Computed values

According to r2SCAN molecular dynamics, one impact of a neutral 25 eV Ar atom on H-Si(111) with one Si-H bond on each topmost Si atom (0° incidence, line of flight 1.72 Å from H located 1.5 Å above the top and 1.72 Å from Si located at the top, surface temperature 0 K) (remark: not checked against measurements; a longer run might end differently; one trajectory, not a mean) has a z_top − z_Ar for the Ar that stays, relaxed, with z_top the host's highest atom of 3.9 Å, a distance from the Ar that stays to the nearest Si atom (after relaxing) of 2.55 Å, a number of the slab's bonds left broken between the atoms that remain, after relaxing of 1 and a number of new bonds in the slab between the atoms that remain, after relaxing of 2.